[RPBE//rev-vdW-DF2] Mo(PF3)4* fragmentation step giving Mo(PF3)3* + PF3* on an Mo(110) slab (remark: this method puts whole depositions too far uphill): ΔE_rxn (species adsorbed separately) = -0.78 eV
[r2SCAN + Boltzmann transport with a constant mean free path] LaAuCd (P-62m), r2SCAN structure (remark: not checked against measurements): Δρ_⊥/ρ_0 (orbital, averaged over three axes, Bλ = 100 T·nm) = 1.9 %, Δρ_⊥/ρ_0 (orbital, averaged over three axes, Bλ = 1000 T·nm) = 55 %, orbital magnetoresistance with field parallel to current (average of three axes, B times mean free path = 100 T nm) = 0.82 %, orbital magnetoresistance with field parallel to current (average of three axes, B times mean free path = 1000 T nm) = 16 %
[r2SCAN+rVV10] a-Ta2O5 (4.7 OH/nm²), reaction [C2H5O]* + Hf(NMe2)4 → NMe2* + [C2H5O]Hf(NMe2)3 (Hf(NMe2)4 = tetrakis(dimethylamido)hafnium) at a full inhibitor layer of ethanol (bound by EtOH + OH* → C2H5O* + H2O; 4.7 per nm²), less one molecule per cell,, 1.27 nm² cell (remark: not checked against measurements; in the adsorbed product the ligand only bridges to the surface; one patch of a glass that a learned potential made; the slab has a lower form): energy of the adsorbed products relative to the separated reactants = -1.86 eV
[r2SCAN+rVV10] TiSi2(001) (Strukturbericht C54, clean surface), surface Ti atom (bonded to H and 8 Si, and to C and Ru of the adsorbate; level with the adsorbate-free surface's top heavy atom; one of 2 alike) beside intact adsorbed RuCp2, coverage 0.64 per nm² (remark: the thin slab distorts; the surface is metastable, as it has a lower form; partly dissociated, with a bond stretched by over 18%): Ti–H bond length = 2.13 angstrom, d_min(Ti–Si) = 2.52 angstrom, maximum Ti–Si bond length = 2.93 angstrom, surface–adsorbate Ti–C bond length = 2.52 angstrom, surface–adsorbate Ti–Ru bond length = 3.07 angstrom
[r2SCAN+rVV10] bare Ru(0001), reaction Ta(NMe2)5 → C10H29N5Ta* + H* (by C-H scission; Ta(NMe2)5 = pentakis(dimethylamido)tantalum) at a full inhibitor layer of bis(dimethylamino)dimethylsilane (bound by SiMe2(NMe2)2 → SiC6H17N2* + ½ H2; 1.9 per nm²), less one molecule per cell,, 1.57 nm² cell: partial charge of the reacting Ru atom at the transition state from Bader analysis = 0.05 e, partial charge of the reacting C atom at the transition state from Bader analysis = 0.27 e, partial charge of the reacting H atom at the transition state from Bader analysis = -0.08 e
[harmonic transition-state theory on r2SCAN+rVV10//rev-vdW-DF2] the reaction Al(C2H5)Cl2* → Al(C2H5)Cl* + Cl* on Al-terminated γ-TiAl(110) (remark: the same calculation in rev-vdW-DF2 missed its lab check on barriers; the slab's lower magnetic state isn't used): log10(k_f/s⁻¹) at 200 °C = 9.9, log10(k_f/s⁻¹) at 300 °C = 10.4, log10(k_f/s⁻¹) at 400 °C = 10.7, log10(k_rev/s⁻¹) at 300 °C, per site at unit coverages = 12.0, reactive sticking coefficient at 300 °C (log10) = 0.0
[r2SCAN + Boltzmann transport with a constant mean free path] Sc2Ir (Fd-3m, No. 227), r2SCAN structure (remark: this method missed its lab check): low-field ordinary Hall constant at 295 K (positive if hole-like) = -6.13 ×10⁻¹⁰ m³/C
[RPBE//r2SCAN+rVV10] Si(110), with one H on each top Si atom, after adsorbing 2.4 HCl per nm², reaction HCl(g) → HCl(surface, split or whole), 1.25 nm² cell (remark: r2SCAN+rVV10 missed its lab check on metals; a rebuilt layer, which a real surface needn't reach): mean energy of reaction for building up this coverage from zero = -0.39 eV, ΔE_r averaged over the coverage interval starting at 1.6 nm⁻² and ending at this coverage = -0.63 eV
[r2SCAN+rVV10//rev-vdW-DF2] elementary step Hf(CH2)* + * → Hf* + CH2* on HfN(100) (Hf/N termination) (remark: this method puts whole depositions too far uphill; the program warned about an electronic state): ΔE_rxn (species adsorbed separately) = 1.33 eV
[ωB97X-D3(BJ)] gaseous TiF3Cl, name: chlorotrifluorotitanium: charge on the Ti atom from Hirshfeld population analysis (HPA) = 0.74 e, Hirshfeld charge per F atom = -0.20 e, charge on the Cl atom from Hirshfeld population analysis (HPA) = -0.13 e
[r2SCAN+rVV10] (La,Ta)-codoped HfO2 in the non-polar Pbcn phase, with La on 6.25% and Ta on 6.25% of cation sites, stress-free, one quasi-random Hf28La2Ta2O64 cell: cell volume divided by the number of cation sites = 36.62 Å3
[ωB97M-V//ωB97X-D3(BJ)] gaseous SeCl(NEtMe), name: chloro(ethylmethylamido)selenium (remark: the ion is at best metastable): energy change on structural relaxation of the cation after vertical ionization = -0.62 eV